At the B3LYP-D4/C-PCM with no outer waters level, the neutral complex [B(H3SiO4)2(OH)] in water (trigonal planar, singlet, ligand bound by 2 O, protonated at O ×6; ligand, in any protonation state: silicate) shows a bond length from B to the ligand's O of 1.372 Å and a bond length from B to hydroxide of 1.364 Å.